First-principles data

1T-TiSe$_2$, pressure: 4 GPa, input structure: P$\bar{3}$c1
functional: RPA@r²SCAN
enthalpy relative to the R-3m structure: -91.13 meV/atom